compound & space group & case & functional & E$_{vac}$ − E$_{CBM}$ [eV] \\
\hline
Ga$_{2}$AlAs$_{3}$ & P3m1 & (11$\bar{2}$0) facet, film 10.2 angstroms in thickness & SCAN & 4.24 \\